Simulation summary

Calculations on a (111)-oriented surface of chalcopyrite BeGeAs2 with r²SCAN (remark: may be polar) yield a surface energy σ of 1.04 J/m².
With r²SCAN, we obtain for a (100)-oriented surface of ordered Hf0.5Zr0.5FeRuSi in P-4m2 (without spin polarization) (remark: may be polar) a surface energy σ of 2.35 J/m².
Calculations on a (100)-oriented surface of Sn2GeO6 in P4_2/mnm with r²SCAN yield a surface energy σ of 1.31 J/m².
With r²SCAN, we obtain for the (111) surface of SrLa3Cr2Ru2O12 in P1 a surface energy σ of 1.45 J/m².